Compound  System  Theory  Remark  Result
free pair of neutral iodine and cesium atoms  pair energy minus the sum of the isolated-atom energies, lowest state found  scalar-relativistic ωB97M-V  not checked against measurements  interatomic potential at 0.35 Å 10343.0 eV; interatomic potential at 0.4 Å 7218.3 eV; interatomic potential at 0.45 Å 5176.7 eV; interatomic potential at 0.5 Å 3804.5 eV; interatomic potential at 0.6 Å 2106.7 eV; interatomic potential at 0.7 Å 1275.5 eV
free pair of neutral beryllium and tantalum atoms  pair energy minus the sum of the isolated-atom energies, lowest state found  scalar-relativistic r2SCAN  not checked against measurements; lacks spin-orbit coupling, which matters here  interatomic potential at 0.7 Å 156.8 eV; interatomic potential at 0.8 Å 95.24 eV; interatomic potential at 0.9 Å 58.20 eV; interatomic potential at 1 Å 35.84 eV; interatomic potential at 1.1 Å 22.43 eV; interatomic potential at 1.2 Å 14.41 eV